{"compound": "ZrHfS2Se2", "system": "2D sheet", "method": "optB88-vdW", "ionization potential [eV]": 6.06}